First-principles data

When a selenium atom occupying an oxygen lattice site (Se$_{\mathrm{O}}$) in paratellurite (O$_2$Te) is calculated with r²SCAN with HSE06 band edges (remark: the host's gap may be too narrow), the transition level above valence band (+2/0) is 1.48 eV and the transition level below conduction band (+2/0) is 2.69 eV.
When a gallium–nickel defect pair (Ga$_{\mathrm{Si}}$–Ni$_{\mathrm{i}}$) in Si-I (net spin 1 μB at charge 0 and 0 μB at charge -1) is calculated with HSE06, the transition level above valence band (0/-1) is 0.69 eV and the transition level below conduction band (0/-1) is 0.45 eV.
We ran r2SCAN on Sc on Hf's site next to interstitial H in HfZrO4 (space group Pc) (an ordered alloy, in its lowest form at each charge) (remark: one charge would lose its carrier to a band; not checked against measurements) and found that its transition level above valence band (+1/0) is -0.09 eV, its pressure coefficient of the transition level's height above the valence band (+1/0) is -2 meV/GPa and its pressure coefficient of the transition level's depth below the conduction band (+1/0) is 15 meV/GPa.
We ran DD-r²SCAN on a boron–sulfur defect pair (B$_{\mathrm{C}}$–S$_{\mathrm{C}}$) in 4H-CSi (in its lowest form at each charge) (remark: its two charges lie on unlike sites or axes; not checked against measurements) and found that its transition level above valence band (+1/0) is 2.97 eV, its pressure coefficient of the transition level's height above the valence band (+1/0) is 5 meV/GPa and its pressure coefficient of the transition level's depth below the conduction band (+1/0) is -2 meV/GPa.
When a zirconium–vacancy defect pair (Zr$_{\mathrm{Sc}}$–V$_{\mathrm{O}}$) in bixbyite O$_3$Sc$_2$ (in its lowest form at each charge) is calculated with r2SCAN (remark: its two charges lie on unlike sites or axes; not checked against measurements), the transition level above valence band (+1/0) is 4.03 eV, the pressure coefficient of the transition level's height above the valence band (+1/0) is 2 meV/GPa and the pressure coefficient of the transition level's depth below the conduction band (+1/0) is 7 meV/GPa.
We ran DD-r²SCAN on a native oxygen interstitial (O$_{\mathrm{i}}$) in hexagonal La$_2$O$_3$ (space group P$\bar{3}$m1) (net spin 0 μB at charge 0 and 1 μB at charge -1, in a metastable form at charge 0) (remark: one charge is never the lowest (negative U)) and found that its transition level above valence band (0/-1) is 2.41 eV and its transition level below conduction band (0/-1) is 3.62 eV.
We ran HSE06 + a hydrogenic model with r²SCAN's band mass on a lithium atom occupying a cadmium lattice site (Li$_{\mathrm{Cd}}$) in sphalerite-type CdTe (remark: spin-orbit coupling matters here, and is left out; not checked against measurements) and found that its transition level above valence band (0/-1) is 0.07 eV and its transition level below conduction band (0/-1) is 1.50 eV. Measurements on CdTe (F-43m) find a defect level above the valence band of 0.058 eV (for Li, acceptor) and a defect level above the valence band of 57.8 meV (for Li, substitutional acceptor, photoluminescence).
When K on Ti's site in cubic SrTiO3 is calculated with DD-RSH-CAM, the transition level above valence band (-1/-3) is 1.91 eV and the transition level below conduction band (-1/-3) is 2.36 eV.
When substitutional point defect Co_B in an unsupported h-BN monolayer is calculated with r²SCAN+rVV10 (remark: such values missed their lab check), the transition level above valence band (+1/0) is -0.41 eV, the transition level relative to the vacuum level (+1/0) is -6.45 eV, the transition level above valence band (0/-1) is 3.21 eV and the transition level relative to the vacuum level (0/-1) is -2.83 eV.
When a silver interstitial (Ag$_{\mathrm{i}}$) in zinc-blende AlSb is calculated with HSE06 (remark: a lower state may be missing; the guest may have taken a host atom's site; spin-orbit coupling matters here, and is left out; less sure for a partly filled d or f shell; a charge may not be stable; this method missed its lab check), the transition level above valence band (0/-1) is 1.37 eV and the transition level below conduction band (0/-1) is 0.39 eV.
When an arsenic atom occupying a zinc lattice site (As$_{\mathrm{Zn}}$) in ordered Mg$_{0.25}$Zn$_{0.75}$Se (space group P$\bar{4}$3m) (an ordered alloy) is calculated with r²SCAN with HSE06 band edges (remark: a charge may not be stable; the host's gap may be too narrow), the transition level above valence band (+2/+1) is 0.18 eV and the transition level below conduction band (+2/+1) is 2.46 eV.
When nickel on a lattice site (Ni$_{\mathrm{Ge}}$) in diamond-cubic Ge (space group Fd$\bar{3}$m) (in its lowest form at each charge) is calculated with DD-r²SCAN (remark: the spin is unsure), the transition level above valence band (-1/-2) is 0.39 eV, the pressure coefficient of the transition level's height above the valence band (-1/-2) is 23 meV/GPa and the pressure coefficient of the transition level's depth below the conduction band (-1/-2) is 26 meV/GPa. In the lab, Ge (Fd-3m) shows a defect level above the valence band of 0.44 eV (for Ni, double acceptor, second ionization level).
We ran DD-RSH-CAM on Pd on Zn's site in MgZnO2 (space group Pmc21) (an ordered alloy) (remark: less sure for a partly filled d or f shell; the host's gap may be too wide) and found that its transition level above valence band (+2/+1) is 1.25 eV, its transition level below conduction band (+2/+1) is 4.48 eV, its transition level above valence band (+1/0) is 2.59 eV, its transition level below conduction band (+1/0) is 3.14 eV, its transition level above valence band (0/-1) is 4.44 eV and its transition level below conduction band (0/-1) is 1.29 eV.
We ran HSEsol on a calcium–hafnium defect pair (Ca$_{\mathrm{Y}}$–Hf$_{\mathrm{Y}}$) in C-type O$_3$Y$_2$ (in its lowest form at each charge) (remark: not checked against measurements) and found that its transition level above valence band (+1/0) is 0.34 eV, its pressure coefficient of the transition level's height above the valence band (+1/0) is -7 meV/GPa and its pressure coefficient of the transition level's depth below the conduction band (+1/0) is 34 meV/GPa.
We ran DD-r²SCAN on the magnesium vacancy (V$_{\mathrm{Mg}}$) in MgO (space group Fm$\bar{3}$m) (net spin 1 μB at charge -1 and 0 μB at charge -2) and found that its transition level above valence band (-1/-2) is 2.18 eV and its transition level below conduction band (-1/-2) is 6.45 eV.
We ran DD-r²SCAN on a fluorine–scandium defect pair (F$_{\mathrm{N}}$–Sc$_{\mathrm{Ga}}$) in wurtzite GaN (in its lowest form at each charge) (remark: not checked against measurements) and found that its transition level above valence band (+2/0) is 2.81 eV, its pressure coefficient of the transition level's height above the valence band (+2/0) is -4 meV/GPa and its pressure coefficient of the transition level's depth below the conduction band (+2/0) is 41 meV/GPa.
When a zinc atom occupying a gallium lattice site (Zn$_{\mathrm{Ga}}$) in ordered Ga$_{0.875}$Al$_{0.125}$As (space group F$\bar{4}$3m) (an ordered alloy, on the 24g site with 4 As neighbours at a mean 2.46 Å) is calculated with DD-RSH-CAM + a hydrogenic model with r²SCAN's band mass (remark: spin-orbit coupling matters here, and is left out; this method missed its lab check), the transition level above valence band (0/-1) is 0.04 eV and the transition level below conduction band (0/-1) is 1.67 eV.
When a barium atom occupying a zinc lattice site (Ba$_{\mathrm{Zn}}$) in ordered Mg$_{0.125}$Zn$_{0.875}$Se (space group F$\bar{4}$3m) (an ordered alloy, on the 4b site with 4 Se neighbours at a mean 2.47 Å) is calculated with DD-RSH-CAM (remark: a charge may not be stable), the transition level above valence band (+2/+1) is 0.10 eV and the transition level below conduction band (+2/+1) is 3.10 eV.
When a nitrogen–lithium defect pair (N$_{\mathrm{O}}$–Li$_{\mathrm{i}}$) in α-quartz O$_2$Si (space group P3$_2$21) (in its lowest form at each charge) is calculated with DD-r²SCAN (remark: not checked against measurements), the transition level above valence band (+1/0) is 4.17 eV, the pressure coefficient of the transition level's height above the valence band (+1/0) is 26 meV/GPa and the pressure coefficient of the transition level's depth below the conduction band (+1/0) is 103 meV/GPa.
When N on O's site next to Si on Hf's site in HfSiO4 (space group I41/amd) (in its lowest form at each charge) is calculated with r2SCAN (remark: not checked against measurements), the transition level above valence band (0/-1) is 1.74 eV, the pressure coefficient of the transition level's height above the valence band (0/-1) is 34 meV/GPa and the pressure coefficient of the transition level's depth below the conduction band (0/-1) is -9 meV/GPa.
When a scandium–tantalum defect pair (Sc$_{\mathrm{Hf}}$–Ta$_{\mathrm{Hf}}$) in monoclinic HfO$_2$ (space group P2$_1$/c) (in its lowest form at each charge) is calculated with DD-r²SCAN (remark: not checked against measurements), the transition level above valence band (0/-1) is 5.24 eV, the pressure coefficient of the transition level's height above the valence band (0/-1) is 25 meV/GPa and the pressure coefficient of the transition level's depth below the conduction band (0/-1) is -17 meV/GPa.
We ran DD-RSH-CAM on Ir on Ti's site in rhombohedral BaTiO3 (space group R3m) (remark: spin-orbit coupling matters here, and is left out; less sure for a partly filled d or f shell) and found that its transition level above valence band (+4/+3) is 0.64 eV, its transition level below conduction band (+4/+3) is 4.55 eV, its transition level above valence band (+3/+2) is 0.88 eV, its transition level below conduction band (+3/+2) is 4.31 eV, its transition level above valence band (+2/+1) is 1.98 eV and its transition level below conduction band (+2/+1) is 3.21 eV.
We ran G0W0@r²SCAN + r²SCAN relaxation energies on an iridium atom occupying an indium lattice site (Ir$_{\mathrm{In}}$) in ordered In$_{0.5}$Al$_{0.5}$P (space group P$\bar{4}$m2) (remark: spin-orbit coupling matters here, and is left out; less sure for a partly filled d or f shell; not converged with the cell's size; not checked against measurements) and found that its transition level above valence band (+1/0) is 0.92 eV and its transition level above valence band (0/-1) is 1.47 eV.
When a nitrogen atom occupying an oxygen lattice site (N$_{\mathrm{O}}$) in zircon-type O$_4$SiZr is calculated with HSE06 (remark: an unsure finite-size correction; the carriers may be the host's own; a charge may not be stable; the host's gap may be too narrow; not checked against measurements), the transition level above valence band (+5/+4) is 0.45 eV and the transition level below conduction band (+5/+4) is 6.01 eV.
We ran HSE06 on a lithium atom occupying an aluminum lattice site (Li$_{\mathrm{Al}}$) in wurtzite AlN (remark: a charge may not be stable; the host's gap may be too narrow) and found that its transition level above valence band (+4/+1) is 0.18 eV and its transition level below conduction band (+4/+1) is 5.42 eV.
We ran HSE06 on r²SCAN geometries on Ir interstitial in a-La$_2$O$_3$ (mean over cells' lowest sites) (remark: not checked against measurements; a learned potential made the glass; charge or spin leaves the guest in some cells) and found that its transition level above valence band (+1/0) is 3.25 eV.
When interstitial O in a-InGaZnO$_4$ cooled at a rate of 270 K ps⁻¹ (at a site where it rests at charge 0 as a peroxide ion, with O bonded to Ga at 1.84 Å, Zn at 2.01 Å, and O bonded to In at 2.13 Å) is calculated with HSE06 (remark: a learned potential made the glass; not checked against measurements, and a related check on crystals missed; one site in one model), the transition level above valence band (0/-2) is 1.20 eV.
When N on O's site in anatase TiO2 (space group I41/amd) (net spin 1 μB at charge +6 and 0 μB at charge +5, in a metastable form at charge +5) is calculated with HISS (remark: it has rearranged away from the named sites; one charge is never the lowest (negative U); an unsure charge correction; this method missed its lab check), the transition level above valence band (+6/+5) is 2.29 eV and the transition level below conduction band (+6/+5) is 2.17 eV.
We ran DD-RSH-CAM on K on Al's site in CuAu-ordered GaAlAs2 (space group P-4m2) (an ordered alloy) (remark: a charge may not be stable) and found that its transition level above valence band (+1/0) is 0.49 eV, its transition level below conduction band (+1/0) is 1.52 eV, its transition level above valence band (0/-1) is 0.69 eV and its transition level below conduction band (0/-1) is 1.33 eV.
When Co interstitial in a-Y$_2$O$_3$ (mean over cells' lowest sites) is calculated with r2SCAN (remark: not checked against measurements; a learned potential made the glass), the transition level above valence band (+3/+2) is 0.98 eV, the transition level above valence band (+2/+1) is 2.00 eV and the transition level above valence band (+1/0) is 3.20 eV.
We ran r²SCAN+rVV10 on r²SCAN geometries on Ru interstitial in a-SrTiO$_3$ (mean over cells' lowest sites) (remark: not checked against measurements; a learned potential made the glass) and found that its transition level above valence band (+4/+3) is 0.82 eV, its transition level above valence band (+3/+2) is 1.65 eV, its transition level above valence band (+2/+1) is 2.07 eV and its transition level above valence band (+1/0) is 2.48 eV.
We ran HISS on a chromium atom occupying a boron lattice site (Cr$_{\mathrm{B}}$) in zinc-blende AsB (net spin 2 μB at charge +1 and 3 μB at charge 0) (remark: may be a broken-symmetry spin state; this method missed its lab check) and found that its transition level above valence band (+1/0) is 0.31 eV and its transition level below conduction band (+1/0) is 1.84 eV.